crystal & symmetry & case & functional & remark & principal value of A(⁵⁷Fe) closest to zero [MHz] & ⁵⁷Fe hyperfine coupling constant A$_2$ (principal values A$_1$, A$_2$, A$_3$ in order of magnitude) [MHz] & largest-magnitude principal component of A(⁵⁷Fe) [MHz] & core-polarization contribution to the ⁵⁷Fe isotropic hyperfine coupling constant [MHz] \\
\hline
3C-SiC & F-43m & point defect Fe$_{Si}$, 3C polytype, charge +1, spin 1/2, about D2d symmetry, nucleus: Fe with 4 C at 1.89 to 1.90 Å, part of the defect and with the most spin & HSE & transition-metal guests' couplings missed their lab check; the ground state is unsure; may be spin-contaminated; the orbital term is left out, and may be large & -27.6 & -27.6 & 36.8 & -58.1 \\
wurtzite GaN & - & Ge$_{Ga}$–Fe$_{Ga}$ complex, charge 0, spin 2, about C1 symmetry, nucleus: Fe with 4 N at 2.02 to 2.10 Å, part of the defect and with the most spin & HSE & transition-metal guests' couplings missed their lab check; the orbital term is left out, and may be large & -2.82 & -17.9 & -21.7 & -29.5 \\